Simulation summary

When S at the Mo(110)/bilayer graphene coincidence interface (most stable site, solute coverage 1 atom/1.12 nm², coincidence of 16:22 surface cells, twist angle 6.2°, in-plane strain in graphene of -0.1% and -2.6%) is calculated with r2SCAN+rVV10 (remark: an idealized interface, with no sites tried inside the graphene), the distance from the S solute to the nearest Mo atom is 2.52 Å, the distance from the S solute to the nearest C atom is 3.27 Å, the Bader charge on the S solute atom is -1.04 e and the Voronoi volume of the S solute is 16.4 Å3.